Task: estimate the LC-ωPBE-D3(BJ)/SMD//B3LYP-D4 result for the aqueous cleavage of the In-As bond of In(OH)2(H2O)-AsH2 (a cluster model of InAs) by acid hydrolysis with H3O⁺ (3 further explicit waters, etchant at 1 mol/L, hydrolysis) (remark: this method missed its lab check; the metal has fewer neighbors than in many solids, so may react far more easily than its film; the metal may hold too few waters; ωB97M-V's barriers on metals are below measured ones).
Answer: Gibbs free energy barrier at 25 °C (largest rise from the reactants or any preceding minimum) 81.8 kJ/mol and log10(k$_{Eyring}$/s⁻¹) per bond at 25 °C with 1 mol/L etchant -1.5

Task: estimate the rev-vdW-DF2//r2SCAN+rVV10 result for the etch step *ReF3 + *F → ReF4(g) (the Re is an adatom, and takes F from the terrace) on Re(0001) with 1.0×10¹⁴ F/cm² on its terrace (in-plane supercell area: 1.05 nm2) (remark: not checked against measurements; the open-shell product is less sure).
Answer: reaction energy to the separated products 4.23 eV, E$_{des}$ of the gaseous product 3.75 eV and energy cost of releasing the gaseous product from its lowest adsorbed form found 3.86 eV

Q: What does HSE06 on r2SCAN+rVV10 geometries give for a free-standing (001) film of 6 cation layers cut from polar orthorhombic (Pca21) ZrO2 (polar axis c, with 4 H2O taken up on each face and 1 × (H⁺ taken off on the positive face and H⁺ added on the negative face) per 27 Å² cell) (remark: this method missed its lab check; some molecules are loosely bound and turn easily; sensitive to the arrangement of H; the k-mesh can miss a band edge)?
A: The bulk-referenced IP on the positive side of the polarization is 7.36 eV and the ionization energy from the bulk VBM at the negative polar surface is 7.48 eV.

Task: estimate the PBE0-D3(BJ) result for the gas-phase reaction P(OEt)3 + H2O → P(OH)(OEt)2 + EtOH.
Answer: modulus of the imaginary harmonic frequency of the transition structure 215 cm⁻¹, O···H separation in the TS structure for the bond undergoing scission 1.528 Å, P···O separation in the TS structure for the bond undergoing scission 2.094 Å, O-H distance of the forming bond at the TS 1.012 Å and P-O distance of the forming bond at the TS 1.995 Å

Q: What does LAK on r2SCAN geometries give for a Ga atom (bonded to 5 O; 3.94 Å from the defect) at an O vacancy holding one H (charge +1; as H on metal; the missing O was bonded to 1 Ga and 2 Zn; nearest metals Zn at 1.8 Å, Zn at 2.6 Å, Ga at 3.5 Å, Zn at 3.6 Å and Zn at 3.6 Å) in non-crystalline InGaZnO$_4$ (remark: such values missed their lab check; a learned potential made the glass; includes a lasting rearrangement of the glass)?
A: The ⁷¹Ga quadrupole coupling constant (C_Q) is 14.1 MHz.

Q: What does r2SCAN give for Si$_3$Ge (space group P-4m2) in which B replaces 2.08% of the Si atoms (7.5×10²⁰ cm⁻³) (ordered alloy, periodic array of neutral dopants, site beside 4 Si, at the undoped r2SCAN lattice, site symmetry -42m, no spin-orbit coupling) (remark: not checked against measurements; another form is close in energy, and other methods may prefer it)?
A: The VBM position above E$_F$ in the charged, jellium-compensated undoped cell with the same hole count is 0.284 eV.

Q: What does r2SCAN+rVV10 give for one Rh atom on free-standing pristine monolayer 1H-MoS$_2$, at 2% biaxial tension (remark: not checked against measurements)?
A: The trans-sheet penetration energy barrier measured from the as-landed position is 2.91 eV.

Task: estimate the HSE06 result for germanium interstitial migration in cubic carbon (space group Fd$\bar{3}$m, #227) (path: the lowest for long-range travel, charge +2) (remark: a rival form or path lies close; the same calculation in r2SCAN missed its lab check).
Answer: lowest eigenvalue of the saddle-point elastic dipole tensor relative to the orientation-averaged ground state (positive for lattice expansion) -37.1 eV, intermediate principal value of the saddle-point elastic dipole tensor relative to the orientation-averaged ground state (positive = expansive) -2.9 eV and max. principal value of the migration dipole tensor, transition state minus orientational average of the ground state (> 0 for expansion) 34.3 eV

Task: estimate the r2SCAN result for amorphous indium gallium oxide (In:Ga = 3:1 in atomic ratio) with interstitial fluorine (-1 charge state, F as fluoride coordinated to Ga (2.06 Å) and In (2.15 Å)) (remark: a learned potential made the glass).
Answer: highest harmonic LVM wavenumber of the defect in a rigid host 362 cm⁻¹ and AIM charge q(F) of that atom -0.80 e

Q: What does PBEsol give for the band of the O-H stretch of OH bonded to Hf (one mode per cell) at the reacting site before the step OH* + EtSH → SEt* + H2O on hydroxylated monoclinic HfO2(-111), with 2.3 terminal OH and 2.3 bridging OH per nm² (1.3 nm² cell) (remark: such values missed their lab check in r2SCAN+rVV10)?
A: The harmonic vibrational wavenumber ν̃ is 3704 cm⁻¹.

Task: estimate the LDA result for wurtzite GaN alloyed with In at 16.7% of the cation sites (zero stress, one Ga$_{40}$In$_8$N$_{48}$ special quasirandom structure (SQS)) (remark: not checked against measurements).
Answer: a-axis lattice constant 3.211 Å and c-axis lattice constant 5.225 Å

Q: What does DD-PBE0 on r2SCAN+rVV10 geometries give for rutile TiO$_2$ with 1 Ti replaced by Al and 1 by Ta in a supercell of 8 formula units (most stable configuration found, (101)-oriented film pseudomorphic on RuO$_2$, P1 symmetry) (remark: not checked against measurements; for one orientation of the dopants)?
A: The calculated band gap E$_g$ is 3.38 eV.

Q: What does r2SCAN give for polar o-HfO$_2$ with 9.38% of the cations replaced by Ba and 4.69% of the O sites left vacant as compensation (zero stress, single Hf$_{29}$Ba$_3$O$_{61}$ SQS, homogeneous polarization switching via Pbcm, O ions crossing the cation planes) (remark: not checked against measurements; a more distorted form of the stress-free polar phase is lower; includes an atom's hop to another site)?
A: The switching barrier E$_b$ is 108.4 meV per formula unit, the relative energy of the reversed state (initial state = 0, dopants not redistributed) is -66.6 meV per formula unit and the half of the polarisation reversal 2P_s along the c-axis is 66.2 μC/cm².

Task: estimate the rev-vdW-DF2 on r2SCAN+rVV10 geometries result for one Ar atom in hydrogenated amorphous carbon (a-C:H) with 36% H (modelled as C96H54) (remark: not checked against measurements; the glass is a bond-switching model).
Answer: median of E$_{TS}$ − E$_{gas}$ for permeation over 5 cells (TS: highest point of the easiest path through the glass, gas: free-gas reference state) 2.11 eV and median diffusion barrier over 5 cells (highest point on the lowest-barrier path through the glass, relative to the lowest-energy site) 2.10 eV

Q: What does transition-state theory on rev-vdW-DF2//r2SCAN+rVV10 give for the reaction O-H* + SnI4 → O-SnI3* + HI (first ligand exchange) on hydroxylated β-Ga$_2$O$_3$(010) with 5.8 terminal and 5.8 bridging OH/nm² (1.37 nm² simulation cell) (remark: r2SCAN+rVV10 missed its lab check on barriers; a higher saddle may lie on the way; the products lie above the transition state)?
A: The log10 k$_{int}$ (k$_{int}$ in s⁻¹, from an intermediate) at 400 °C is 7.7.

Task: estimate the HSE06 result for a Si dangling bond (backed by three Si, a model of the Pb1 centre) with added O near the interface of Si4O5N2 on Si(001) (1.1 Å into the Si from interface 2) (remark: one site in one model; shallow levels aren't counted; a lower structure may be missing; the passivant also bonds to other atoms; a nearby site is lower; a lower state of another sort isn't counted; includes a wider rearrangement of the stack).
Answer: stable charge state at the Si VBM 1 e and stable charge state with the Fermi level at the conduction band minimum of Si -1 e

Q: What does a collision-limit estimate on CCSD(T)//PBE0-D3(BJ) give for the gas-phase reaction SiCl3(NEtMe) → SiCl2(NEtMe) + Cl (remark: not checked against measurements)?
A: The log10 k$_∞$ (s⁻¹), upper bound, 200 °C is -33.2, the log10 k$_∞$ (s⁻¹), upper bound, 300 °C is -24.4 and the log10 k$_∞$ (s⁻¹), upper bound, 400 °C is -18.2.

Task: estimate the harmonic transition-state theory on rev-vdW-DF2 result for the reaction Rh(hfac)(CO)* → Rh(hfac)* + CO* on Rh(111) (hfac: hexafluoroacetylacetonate) (remark: this method missed its lab check on barriers).
Answer: log₁₀ of the forward rate constant k$_f$ (s⁻¹) at 200 °C 7.9, log₁₀ of the forward rate constant k$_f$ (s⁻¹) at 300 °C 8.7, log₁₀ of the forward rate constant k$_f$ (s⁻¹) at 400 °C 9.3 and log10 of the reverse rate coefficient in s⁻¹ per surface site at 300 °C, for unit coverages of the reacting species 10.3

Task: estimate the PBEsol ΔSCF on r2SCAN geometries result for a defect pair of silicon on the indium site and aluminum on the indium site in c-indium(III) oxide (charge +1, on the In site with 6 O at 2.18 Å and the In site with 6 O at 2.13 to 2.23 Å, atom: O with 1 Si at 1.69 Å and 2 In at 2.36 to 2.47 Å, 1.7 Å from the defect) (remark: such values missed their lab check).
Answer: O 1s binding energy shift with respect to the pristine bulk 0.67 eV

Q: What does transition-state theory on r2SCAN+rVV10 give for trichloro(cyclopentadienyl)hafnium adsorbed on a full inhibitor layer of acetylacetone (enol) (bound by Hacac → C5H7O2* + ½ H2; 2.7 per nm²) on bare Cu(111) (1.48 nm² cell) (remark: not checked against measurements; it binds more strongly between the inhibitors; rates may be too high at low temperature; the inhibitors move aside, over an unknown barrier; with estimated vibrations)?
A: The Arrhenius activation energy for molecular desorption (250 °C) is 0.87 eV, the log10 of the frequency factor for molecular desorption in s⁻¹ at 250 °C is 18.2, the log10 of the molecular desorption rate constant in s⁻¹ at 150 °C is 7.8, the log10 of the molecular desorption rate constant in s⁻¹ at 250 °C is 9.8 and the log10 of the molecular desorption rate constant in s⁻¹ at 350 °C is 11.1.

Task: estimate the ωB97M-V/SMD//B3LYP-D4 with no outer waters result for the aqueous [VO$_2$Cl(H$_2$O)$_3$] complex (distorted octahedral coordination, spin singlet).
Answer: Wiberg index for the vanadium–chlorine bond 0.60, Wiberg bond order, V–oxo (minimum) 1.89, highest V–oxo Wiberg bond order 1.90, minimum V–water Wiberg bond order 0.15 and largest V–water Wiberg bond order 0.29

Task: estimate the RPBE result for a Si dangling bond (backed by three C) near the interface of SiO2 on the polar faces of 4H-SiC (0.8 Å into the 4H-SiC from interface 1, the Si face, (0001), of 4H-SiC against SiO2, total charge 0, reaction: Si• + NH3 → Si-NH2 + H) (remark: one path at one site in one model; an end point may not be fully relaxed; the path dips below its start; not checked against measurements).
Answer: ΔE = E$_{final}$ − E$_{initial}$ 1.93 eV

Q: What does CCSD(T)//ωB97X-D3(BJ) give for the gas-phase dissociative electron attachment e⁻ + Mo(C2H4) → Mo⁻ + C2H4 (remark: not checked against measurements)?
A: The thermodynamic threshold energy at 0 K is 0.02 eV.

Q: What does r2SCAN on r2SCAN+rVV10 geometries give for reacted C2H4 (turned into C2H5 (with H from the slab, on Si)) on Si(111), with one H on each top Si atom (coverage 0.87 per nm²) (remark: other products may be lower)?
A: The vacuum-level shift upon adsorption (vs. the adsorbate-free surface) is -0.20 eV.